Simulation summary

At the PBEsol on HSE06 geometries level, the model's only Si atom bonded to two O, one H and one Si in the Si in a stack of SiO2/Si(111) (remark: atoms' shifts narrowly missed their lab check; one small model of the interface; the frozen core made Si's shifts 12% too large in test molecules) shows an initial-state Si 2p binding-energy shift (relative to the mean line inside the Si) of 0.69 eV.